DFT results

At the DFT (r2SCAN) level, InGaZnO4 [R3m] (at 10 GPa) (remark: without LO-TO splitting) shows a highest phonon wavenumber at q = 0 (without LO–TO splitting) of 698 1/cm.
According to DFT (PBEsol), YP2 [P6/mmm] has a ΔHf of -0.84 eV per atom.